First-principles data

With r²SCAN+rVV10, we obtain for BCl3(ads) on bare α-phase MoO3(010) (adsorbed as the whole molecule, 0.77 per square nanometre) a closest-contact distance between adsorbate B and surface O atoms not bonded to each other of 2.78 Å and a largest Δd(B-Cl) on adsorption of 0.006 Å.